| formula | case | theory | remark | result |
|---|---|---|---|---|
| Ru(0001)/m-Hf₀.₅Zr₀.₅O₂(001) (P21/c)/Ru(0001) capacitor under short-circuit boundary conditions | 8 cation planes thick, ordered alloy, clamped to the polar phase's lattice, twofold axis a along the polar phase's long axis, hcp Ru strained to fit the film, abrupt single-domain model | PBEsol on r²SCAN+rVV10 geometries | not checked against measurements; the electrode is strained by up to 5.9% | absolute value of the out-of-plane field Ez in the film 0.0 MV/cm |
| a shorted capacitor of tetragonal (P4mm) BaTiO3 (001) between Pt(001) electrodes | 17 cation planes thick, ending in BaO, at -2% biaxial strain, fcc Pt strained to fit the film, abrupt single-domain model | PBEsol on r²SCAN+rVV10 geometries | not checked against measurements; a band edge may be pinned at the Fermi level | electric field in the film perpendicular to the interfaces (positive in the polarisation direction) 1.3 MV/cm |
| shorted metal-ferroelectric-metal structure of Pca2_1 Hf₀.₅Zr₀.₅O₂(001) with W(110) as top and bottom electrodes | 8 cation layers, chemically ordered alloy, +2% biaxial epitaxial strain, body-centered cubic W strained into lattice match with the film, sharp-interface monodomain model, P relative to Fm-3m fluorite | TASK on r²SCAN+rVV10 geometries | not checked against measurements | electric field in the film perpendicular to the interfaces (positive in the polarisation direction) 2.3 MV/cm |
| a shorted capacitor of wurtzite AlN (0001) between Ru(0001) electrodes | 8 cation planes thick, hcp Ru strained to fit the film, abrupt single-domain model | r²SCAN+rVV10 | not checked against measurements; sensitive to the k-mesh | electric field in the film perpendicular to the interfaces (positive in the polarisation direction) 0.9 MV/cm |
| a shorted capacitor of tetragonal (P4mm) BaTiO3 (001) between SrO-ended SrRuO3(001) electrodes | 17 cation planes thick, ending in TiO2, at -0.6% biaxial strain, cubic perovskite SrRuO3 strained to fit the film, abrupt single-domain model | TASK on r²SCAN+rVV10 geometries | not checked against measurements; sensitive to spin | electric field in the film perpendicular to the interfaces (positive in the polarisation direction) -3.1 MV/cm |
| tetragonal (P4mm) KNbO₃(001) sandwiched between short-circuited Ag(001) electrodes | film of 16 cation planes, NbO₂ (bottom) and KO (top) terminations, fcc Ag electrodes coherently strained to the film, sharp interfaces, monodomain, spontaneously switched from P down to P up | LDA on r²SCAN+rVV10 geometries | not checked against measurements; sensitive to the k-mesh; carriers spilled into the film in r2SCAN+rVV10, so barriers and fields reflect a pinned band edge, not the interface | electric field in the film perpendicular to the interfaces (positive in the polarisation direction) 3.5 MV/cm |
| shorted metal-ferroelectric-metal structure of Pca2_1 Hf₀.₅Zr₀.₅O₂(001) with Mo(110) as top and bottom electrodes | 8 cation layers, chemically ordered alloy, +1% biaxial epitaxial strain, body-centered cubic Mo strained into lattice match with the film, sharp-interface monodomain model, P relative to Fm-3m fluorite | LDA on r²SCAN+rVV10 geometries | not checked against measurements | electric field in the film perpendicular to the interfaces (positive in the polarisation direction) -2.0 MV/cm |
| ferroelectric o-phase (Pca21) Hf₀.₅Zr₀.₅O₂ (001) layer between two grounded Ti-terminated TiN (111) contacts | 8 cation planes thick, ordered alloy, rock-salt TiN strained to fit the film, abrupt single-domain model, polarization counted from cubic fluorite, with 1/6 O removed for each outermost cation at its top interface, polarized away from the top interface | r²SCAN+rVV10 | not checked against measurements; the film became distorted at an interface | electric field in the film perpendicular to the interfaces (positive in the polarisation direction) -1.8 MV/cm |
| a shorted capacitor of tetragonal (P4mm) PbTiO3 (001) between Pt(001) electrodes | 17 cation planes thick, ending in PbO, fcc Pt strained to fit the film, abrupt single-domain model, with Sr in place of all the outermost cations at its top interface, polarized toward the top interface | TASK on r²SCAN+rVV10 geometries | not checked against measurements; carriers spilled into the film in r2SCAN+rVV10, so barriers and fields reflect a pinned band edge, not the interface | electric field in the film perpendicular to the interfaces (positive in the polarisation direction) -5.1 MV/cm |
| a shorted capacitor of wurtzite GaN (0001) between CoAl(110) electrodes | 8 cation planes thick, CsCl-type CoAl strained to fit the film, abrupt single-domain model | r²SCAN+rVV10 | not checked against measurements; sensitive to spin | electric field in the film perpendicular to the interfaces (positive in the polarisation direction) 4.7 MV/cm |
| shorted metal-ferroelectric-metal structure of Pca2_1 HfO₂(001) with Ta(110) as top and bottom electrodes | body-centred cubic Ta strained onto a film of 8 cation planes, atomically abrupt contacts, single-domain state, zero of polarisation at cubic fluorite | PBEsol on r²SCAN+rVV10 geometries | not checked against measurements | electric field in the film perpendicular to the interfaces (positive in the polarisation direction) 2.6 MV/cm |
| short-circuited SrRuO₃/PbTiO₃/SrRuO₃ (001) capacitor with a tetragonal P4mm film and SrO-terminated electrodes | 17 cation planes thick, ending in TiO2, cubic perovskite SrRuO3 strained to fit the film, abrupt single-domain model, with Zr in place of all the outermost cations at its top interface, polarized toward the top interface | TASK on r²SCAN+rVV10 geometries | not checked against measurements; sensitive to spin; a band edge is near the Fermi level in r2SCAN+rVV10, so carriers may spill into the film | electric field in the film perpendicular to the interfaces (positive in the polarisation direction) -5.1 MV/cm |
| hexagonal wurtzite AlN(0001) slab between the Co-terminated (001) surfaces of two CoSi₂ electrodes shorted together | single-domain ferroelectric 8 cation planes thick, misfit taken up by straining fluorite-type CoSi₂, abrupt interfaces | LDA on r²SCAN+rVV10 geometries | not checked against measurements; an electrode reconstructed | electric field in the film perpendicular to the interfaces (positive in the polarisation direction) -7.4 MV/cm |
| short-circuited NiSi₂(001)/ZrO₂(001)/NiSi₂(001) capacitor with a ferroelectric Pca2_1 film and Ni-terminated electrodes | 8 cation layers thick, fluorite-type NiSi₂ strained to match the film, abrupt interfaces, single domain, polarization relative to cubic fluorite | PBEsol in Quantum ESPRESSO on r²SCAN+rVV10 geometries | not checked against measurements; the electrode is strained by up to 5.8% | electric field in the film perpendicular to the interfaces (positive in the polarisation direction) 1.0 MV/cm |
| (0001)-oriented wurtzite AlN between short-circuited (110)-oriented TiN electrodes | tFE = 8 cation layers, TiN (rock salt) strained to the FE, abrupt interfaces, single domain | LDA on r²SCAN+rVV10 geometries | not checked against measurements; the electrode is strained by up to 6.0% | electric field in the film perpendicular to the interfaces (positive in the polarisation direction) -8.1 MV/cm |
| short-circuited RuO₂(101)/P4mm-PbZr₀.₅Ti₀.₅O₃(001)/RuO₂(101) heterostructure with O-terminated RuO₂ at both interfaces | 11 cation planes thick, ending in PbO, ordered alloy, rutile RuO2 strained to fit the film, single domain | TASK on r²SCAN+rVV10 geometries | not checked against measurements; the electrode is strained by up to 5.5%; an interface reacted | electric field in the film perpendicular to the interfaces (positive in the polarisation direction) -5.0 MV/cm |
| hexagonal wurtzite AlN(0001) slab between the Hf-terminated (111) surfaces of two HfN electrodes shorted together | tFE = 8 cation layers, HfN (rock salt) strained to the FE, abrupt interfaces, single domain | r²SCAN+rVV10 | not checked against measurements | electric field in the film perpendicular to the interfaces (positive in the polarisation direction) 9.4 MV/cm |
| (001)-oriented ferroelectric PbTiO₃ film (P4mm) sandwiched between short-circuited rhodium-terminated RhAl(001) electrodes | tFE = 17 cation layers, PbO-terminated, RhAl (CsCl type) strained to the FE lattice, sharp interfaces, single domain | LDA on r²SCAN+rVV10 geometries | not checked against measurements; the electrode is strained by up to 7.8% | electric field in the film perpendicular to the interfaces (positive in the polarisation direction) -0.9 MV/cm |
| a shorted capacitor of polar (Pca21) Hf0.5Zr0.5O2 (001) between Re(0001) electrodes | 8 cation planes thick, ordered alloy, hcp Re strained to fit the film, abrupt single-domain model, polarization counted from cubic fluorite | TASK on r²SCAN+rVV10 geometries | not checked against measurements; the electrode is strained by up to 5.5% | electric field in the film perpendicular to the interfaces (positive in the polarisation direction) 3.8 MV/cm |
| a shorted capacitor of tetragonal (P4mm) KNbO3 (001) between SrO-ended SrNbO3(001) electrodes | 17 cation planes thick, ending in NbO2, cubic perovskite SrNbO3 strained to fit the film, abrupt single-domain model | RPBE on r²SCAN+rVV10 geometries | not checked against measurements; sensitive to the k-mesh; carriers spilled into the film in r2SCAN+rVV10, so barriers and fields reflect a pinned band edge, not the interface; rough, as the potential in the film isn't linear | electric field in the film perpendicular to the interfaces (positive in the polarisation direction) 0.3 MV/cm |
| a shorted capacitor of polar (Pca21) HfO2 (001) between Ru(0001) electrodes | 8 cation planes thick, hcp Ru strained to fit the film, abrupt single-domain model, polarization counted from cubic fluorite | RPBE on r²SCAN+rVV10 geometries | not checked against measurements; the electrode is strained by up to 6.4% | electric field in the film perpendicular to the interfaces (positive in the polarisation direction) 1.1 MV/cm |
| (0001)-oriented wurtzite Zn₀.₆₇Mg₀.₃₃O between shorted (111)-oriented platinum electrodes | MFM stack with abrupt interfaces, single-domain FE of 8 cation layers, lower-fraction cation in ordered zigzag chains, FCC platinum strained to the FE lattice | PBEsol on r²SCAN+rVV10 geometries | not checked against measurements; a band edge may be pinned at the Fermi level | electric field in the film perpendicular to the interfaces (positive in the polarisation direction) 3.1 MV/cm |
| ferroelectric orthorhombic (Pca2_1) ZrO₂(001) sandwiched between RuAl(110) electrodes under short-circuit conditions | MFM stack with abrupt interfaces, single-domain FE of 8 cation layers, CsCl-type RuAl strained to the FE lattice, P counted from nonpolar cubic fluorite | PBEsol on r²SCAN+rVV10 geometries | not checked against measurements | electric field in the film perpendicular to the interfaces (positive in the polarisation direction) 1.0 MV/cm |
| a shorted capacitor of polar (Pca21) ZrO2 (111) between Pt(111) electrodes | 6 cation planes thick, fcc Pt strained to fit the film, abrupt single-domain model, polarization counted from cubic fluorite | LDA on r²SCAN+rVV10 geometries | not checked against measurements | electric field in the film perpendicular to the interfaces (positive in the polarisation direction) -0.6 MV/cm |
| hexagonal wurtzite Al₀.₆₇Sc₀.₃₃N(0001) slab between the Al-terminated (001) surfaces of two CoAl electrodes shorted together | CoAl of CsCl structure type constrained to the film's in-plane cell, ordered alloy 8 cationic layers thick with minority cations along zigzag chains, one domain, sharp interfaces | PBEsol on r²SCAN+rVV10 geometries | not checked against measurements; sensitive to spin | electric field in the film perpendicular to the interfaces (positive in the polarisation direction) 4.6 MV/cm |
| ferroelectric orthorhombic (Pca2_1) ZrO₂(001) sandwiched between CoAl(110) electrodes under short-circuit conditions | MFM stack with abrupt interfaces, single-domain FE of 8 cation layers, CsCl-type CoAl strained to the FE lattice, P counted from nonpolar cubic fluorite | LDA on r²SCAN+rVV10 geometries | not checked against measurements; the electrode is strained by up to 6.5%; sensitive to spin | electric field in the film perpendicular to the interfaces (positive in the polarisation direction) 4.0 MV/cm |
| hexagonal wurtzite Al₀.₆₇Sc₀.₃₃N(0001) slab between the Ti-terminated (111) surfaces of two TiN electrodes shorted together | 6 cation planes in the film, cation-ordered with zigzag chains of the minority species, lattice mismatch taken up by straining the rock-salt TiN, sharp-interface monodomain model | RPBE on r²SCAN+rVV10 geometries | not checked against measurements; the electrode is strained by up to 5.6%; the film is so thin that its interfaces distort its middle | electric field in the film perpendicular to the interfaces (positive in the polarisation direction) 10.4 MV/cm |